rhombohedral Cd2SSe in R3m, rhombohedral, neutral interstitial sulfur (S_i), 28-site supercell, all Δμ = 0 relative to the elemental phases by PBE (remark: doubtful: it includes the strain energy of another functional's geometry) → energy of formation 1.73 eV
cubic Li2IrIn in F-43m, cubic, neutral indium vacancy (V_In), 32-site supercell, all Δμ = 0 relative to the elemental phases by PBEsol → energy of formation 2.82 eV
Hf3Zr3C2N2 in P1, neutral N interstitial, 30-atom cell, from the pure elements by PET-OMat-S (machine-learned potential) → energy of formation -3.26 eV
B3 aluminium antimonide, neutral antisite aluminum on the antimony sublattice (Al_Sb), 32-site supercell, μ_Al at the Al-rich limit by PBEsol (remark: doubtful: it includes the strain energy of another functional's geometry) → energy of formation 2.13 eV
trigonal PdNiSi in P31m, trigonal, neutral antisite nickel on the palladium sublattice (Ni_Pd), 27-site supercell, all Δμ = 0 relative to the elemental phases by r2SCAN (remark: doubtful: it includes the strain energy of another functional's geometry) → energy of formation 0.23 eV
tetragonal Ag3Au5 in I4/mmm, tetragonal, neutral gold vacancy (V_Au) (next to 6 Ag and 6 Au), 32-site supercell, μ_Au at the Au-rich limit by SevenNet-0 (machine-learned potential) → energy of formation 0.63 eV
orthorhombic MgZn3O4 in Amm2, orthorhombic, neutral magnesium vacancy (V_Mg), 32-site supercell, all Δμ = 0 relative to the elemental phases by PBEsol → energy of formation 8.14 eV
CoZnO2 in P-4m2, neutral Co-on-Zn antisite, 32-atom cell, from the pure elements by r2SCAN (remark: doubtful: it includes the strain energy of another functional's geometry) → energy of formation 1.00 eV
trigonal NbSiC2 in P3m1, trigonal, neutral niobium vacancy (V_Nb) (site 1 of 3), 48-site supercell, all Δμ = 0 relative to the elemental phases by PBEsol → energy of formation 4.45 eV
BiSb5Te9 in P1, neutral Te vacancy (site 4 of 9), 30-atom cell, from the pure elements by r2SCAN+rVV10 (remark: doubtful: it includes the strain energy of another functional's geometry) → energy of formation 1.53 eV
rhombohedral LiBiSe2 in R-3m, rhombohedral, neutral antisite selenium on the bismuth sublattice (Se_Bi), 28-site supercell, all Δμ = 0 relative to the elemental phases by LAK (remark: doubtful: it includes the strain energy of another functional's geometry) → energy of formation 3.18 eV
ReSTe in I-4m2, neutral S vacancy, 24-atom cell, from the pure elements by PET-OMat-S+D3(BJ) (machine-learned potential) → energy of formation 3.72 eV